Calculated properties

Task: estimate the PET-MAD result for the (131) surface of Pt4AuZn (space group Cmmm).
Answer: non-dissociative CH$_4$ adsorption energy for structures optimised and evaluated with a machine-learning interatomic potential -0.22 eV

Task: estimate the PET-MAD result for the (112) tetragonal Pd$_5$GaP surface (space group P4/mmm, No. 123).
Answer: non-dissociative CH$_4$ adsorption energy for structures optimised and evaluated with a machine-learning interatomic potential -0.19 eV